With GGA-PBEsol, we obtain for WPtS3Te [P3m1] a calculated band gap of 0.00 eV.
Calculations on ordered ZnGa0.5Al0.5 [C2/m, #12] with LDA yield a minimum optical phonon frequency ω_min at the Γ point (imaginary modes negative) of 61.57 1/cm.